Calculated properties

hafnium vanadium carbide (HfV₃C₄) [R-3m, No. 166], (11-20) facet, 4.5 Å film
functional: MACE-MPA-0 (machine-learned potential)
surface energy per unit area: 2.58 J/m2

IrB3 [P63/mmc], (11-20) surface, 5.8 Å film
functional: r2SCAN
surface energy per unit area: 1.93 J/m2